{"formula": "m-HfO2", "case": "Pd replacing Hf (Pd(Hf)), net spin 1 μB at charge +1 and 0 μB at charge 0", "xc": "DD-r2SCAN", "remark": "the host itself traps this carrier about as well", "charge-state transition level (+1/0) referenced to the VBM [eV]": 1.00, "charge-state transition level (+1/0) under the CBM [eV]": 5.58}
{"formula": "WS2 (2H, freestanding monolayer, 2% biaxial tension) with C in place of one S atom", "xc": "dielectric-dependent range-separated hybrid r2SCAN", "remark": "such values missed their lab check", "charge-state transition level (0/-1) referenced to the VBM [eV]": 1.59, "charge-state transition level (0/-1) under the CBM [eV]": 0.83, "vacuum-referenced (0/-1) charge transition level [eV]": -4.73}
{"formula": "β-Ga2O3", "sg": "C2/m", "case": "F on O's site next to Li on Ga's site, in its lowest form at each charge", "xc": "DD-r2SCAN", "remark": "not checked against measurements", "charge-state transition level (0/-1) referenced to the VBM [eV]": 2.13, "pressure coefficient of ε(0/-1) − EV [meV/GPa]": -6, "pressure coefficient of EC − ε(0/-1) [meV/GPa]": 51}
{"formula": "beta-Si3N4", "case": "Fe replacing Si (Fe(Si)), net spin 4 μB at charge 0 and 5 μB at charge -1", "xc": "r²SCAN", "remark": "the spin is unsure; may be a broken-symmetry spin state; this method missed its lab check", "charge-state transition level (0/-1) referenced to the VBM [eV]": 0.58, "charge-state transition level (0/-1) under the CBM [eV]": 4.41}
{"formula": "4H-SiC", "case": "Sb replacing Si (Sb(Si)), on the 2b site with 4 C neighbours at a mean 1.89 Å", "xc": "DD-RSH-CAM + a hydrogenic model with r2SCAN's band mass", "remark": "this method missed its lab check", "charge-state transition level (+1/0) referenced to the VBM [eV]": 3.29, "charge-state transition level (+1/0) under the CBM [eV]": 0.05}
{"formula": "Hf adatom on freestanding monolayer 1T-PtSe2", "xc": "rev-vdW-DF2", "remark": "an unsure charge correction; such values missed their lab check", "charge-state transition level (+2/+1) referenced to the VBM [eV]": -0.66, "charge-state transition level (+2/+1) under the CBM [eV]": 1.97, "vacuum-referenced (+2/+1) charge transition level [eV]": -6.52}
{"formula": "alpha-Al2O3", "sg": "R-3c", "case": "Nb replacing Al (Nb(Al)), in its lowest form at each charge", "xc": "HSE", "remark": "not checked against measurements", "charge-state transition level (+2/+1) referenced to the VBM [eV]": 3.57, "pressure coefficient of ε(+2/+1) − EV [meV/GPa]": -1, "pressure coefficient of EC − ε(+2/+1) [meV/GPa]": 53}
{"formula": "ZnInGaO4", "sg": "R3m", "case": "interstitial Na", "xc": "HSE06 + a hydrogenic model with r2SCAN's band mass", "remark": "a lower state may be missing; the host's gap may be too narrow; this method missed its lab check", "charge-state transition level (+1/0) referenced to the VBM [eV]": 3.03, "charge-state transition level (+1/0) under the CBM [eV]": 0.03}